DFT results

| Crystal | Space group | Case | Method | Maximum local spin moment [Bohr magnetons] |
|---|---|---|---|---|
| Mn$_{2}$BaF$_{6}$ | P$\bar{3}$1m | on the lattice of PbMn2F6 | HSE | 4.640 |